| Compound | Symmetry | Case | Method | Remark | Result |
|---|---|---|---|---|---|
| CoIn<sub>5</sub> | I4/mcm, No. 140 | - | MS-B86bl | doubtful: it includes the strain energy of another functional's geometry | formation energy from the elements 0.05 eV atom⁻¹ |
| YAgAl | P-6m2, No. 187 | (11-20)-oriented surface, 6.9 Å film | r²SCAN+D3(BJ)-ATM | doubtful: the cells may differ in a second way, such as a distortion that only some of them made, so their differences needn't come from the stated change | surface energy 1.50 J/m^2 |
| Sc<sub>2</sub>RuNi | Fm-3m, No. 225 | (110)-oriented surface, 8.9 Å film | HISS | doubtful: it includes the strain energy of another functional's geometry | surface energy 1.97 J/m^2 |
| ScCo6Ge6 | P6/mmm | (10-11) surface, 7.5 Å film | r2SCAN meta-GGA | - | electronic density of states near the Fermi level (within about 0.2 eV) 0.732 states/eV per atom |
| AgSeO3 | P2_1/m, No. 11 | two-dimensional (2D) nanosheet, 1 monolayer | optB86b-vdW | - | electronic density of states near the Fermi level (within about 0.2 eV) 0.621 states/eV per atom |
| Hf<sub>2</sub>AlGe<sub>4</sub> | P-4m2, No. 115 | - | HSE06 hybrid DFT | - | bulk modulus B<sub>0</sub> 109 GPa |
| Co<sub>2</sub>B (dicobalt boride) | I4/mcm, No. 140 | Ti<sub>Co</sub> defect, 1 in 16 | DFT (PBEsol) | - | electronic density of states near the Fermi level (within about 0.4 eV) 0.987 states/eV per atom; spin polarisation near the Fermi level -38.63 %; net spin magnetization integrated over the cell 11.07 μB; largest local magnetic moment (spin contribution) 1.308 μB |
| KGeH<sub>3</sub> (germylpotassium) | P2<sub>1</sub>/m, No. 11 | - | PET-OMat-S+D3(BJ) (machine-learned potential) | - | atomic volume 16.1 A^3/atom |
| Sc<sub>2</sub>SbBi | R-3m, No. 166 | Bi<sub>Sb</sub><sup>×</sup> defect, 28-atom cell, from the pure elements | PET-OMAD-S (machine-learned potential) | - | E<sub>form</sub> 0.51 eV |
| CoS<sub>2</sub>Cl<sub>2</sub> | C2/m, No. 12 | (001)-oriented surface, 13.9 Å film | PBEsol+DMFT | - | calculated E<sub>gap</sub> 0.00 eV |
| LiSrCrF<sub>6</sub> | P312, No. 149 | Sr<sub>i</sub><sup>×</sup> defect, 27-atom cell | r2SCAN meta-GGA | - | net spin magnetization integrated over the cell 11 μB |
| TaZn3 | P63/mmc | (0001) surface, 11.1 Å film | DFT (PBEsol) | - | surface energy 2.02 J/m^2 |
| LaCo2SiP | I4mm | (100) surface, 7.9 Å film | DFT (PBEsol) | - | workfunction 3.89 eV |
| Mg7CuO8 | P4/mmm | neutral Mg vacancy (site 1 of 4), 32-atom cell | HSE12s | doubtful: a missing or small moment may come from starting with too little spin, or none | electronic density of states near the Fermi level (within about 0.4 eV) 0.000 states/eV per atom |
| stannite Cu<sub>2</sub>CdSiTe<sub>4</sub> | I-42m, No. 121 | Cr<sub>Cu</sub> defect, 1 in 8 | DFT (PBEsol) | - | calculated energy gap between occupied and unoccupied states 0.000 eV |
| D019 WIr<sub>3</sub> | P6<sub>3</sub>/mmc, No. 194 | Rh<sub>W</sub> defect, 1 in 6 | r2SCAN meta-GGA | - | electronic density of states near the Fermi level (within about 0.4 eV) 0.686 states/eV per atom |